When an isolated C adatom on the bare TaC(100) surface is calculated with RPBE (remark: the same calculation in r2SCAN+rVV10 missed its lab check on barriers), the hopping diffusion barrier in the easiest direction is 0.944 eV.
When a single Cl adatom on bare TiN(100) is calculated with r2SCAN+rVV10 (remark: this method missed its lab check on barriers; the program warned about an electronic state), the hopping diffusion barrier in the easiest direction is 0.340 eV.
When an individual Nb adatom on top of the second pseudomorphic Nb layer on Ta(110) is calculated with RPBE (remark: not checked against measurements; functionals disagree on its spin; the added element's arrangement is assumed), the hopping diffusion barrier in the easiest direction is 0.233 eV.
When a single tungsten atom on the (111) face of iridium is calculated with RPBE (remark: the same calculation in r2SCAN+rVV10 missed its lab check on barriers), the hopping diffusion barrier in the easiest direction is 0.651 eV.
When an isolated Ru adatom on Rh(111) under 3% biaxial tensile strain is calculated with DFT-PBEsol (remark: not checked against measurements; functionals disagree on its spin), the hopping diffusion barrier in the easiest direction is 0.502 eV.
We ran r2SCAN+rVV10 on a single Ru atom adsorbed on monolayer WSe2 (remark: this method missed its lab check on barriers) and found that its hopping diffusion barrier in the easiest direction is 0.920 eV.
When a single Ru adatom on Ti(0001) under 1.5% of biaxial compression is calculated with r2SCAN+rVV10 (remark: not checked against measurements), the hopping diffusion barrier in the easiest direction is 0.223 eV.
When a single cerium atom on the (111) face of silver is calculated with r2SCAN+rVV10 (remark: this method missed its lab check on barriers), the hopping diffusion barrier in the easiest direction is 0.017 eV.